Computed values

At the r²SCAN level, a (110)-oriented surface of Al3Ag7 [Pmm2, no. 25] (9.4 Å thick layer) shows a theoretical energy band gap of 0.0 eV. According to HSE06, K2RhF6 [P-3m1] has a theoretical energy band gap of 2.1 eV. At the HSE12 level, a (11-20)-oriented surface of BiCuSr [P6_3/mmc, no. 194] (9.2 Å thick layer) shows a theoretical energy band gap of 1.1 eV. According to HISS, a (101)-oriented surface of Zn3La2Ba [P4/mmm, no. 123] (14.3 Å thick layer) has a theoretical energy band gap of 0.0 eV. At the r²SCAN level, a film with its surfaces parallel to the (100) planes of Ni2Ca2Ge (~9 Å thick, indexed on the ordered crystal's axes, outermost Ca replaced by Li) shows a theoretical energy band gap of 0.0 eV. According to PBEsol, a film with its surfaces parallel to the (001) planes of In2RhBa (≈8 Å thick, In → Al substitution at the outermost In sites) has a theoretical energy band gap of 0.0 eV. According to LDA, CuAuPt4 [P4/mmm, no. 123] has a theoretical energy band gap of 0.0 eV. According to HSE12, a (010)-oriented surface of ordered ZnS0.4Se0.2Te0.4 [Cm, no. 8] (4.0 Å thick layer) has a theoretical energy band gap of 3.9 eV.